{"compound": "polar orthorhombic HfO2", "space_group": "Pca2_1", "system": "O self-interstitial (O_i), charge -1, spin 1/2, about C1 symmetry, nucleus: Hf with 8 O at 2.05 to 2.32 Å, 4.31 Å from the atom with the most spin", "method": "HSE06", "remark": "this charge is never the stable one; the electron may be partly the host's own; the isotropic part lacks core polarization", "isotropic ¹⁷⁷Hf hyperfine coupling a [MHz]": 9.89, "axial ¹⁷⁷Hf hyperfine coupling b (A∥ = a + 2b) [MHz]": 3.95}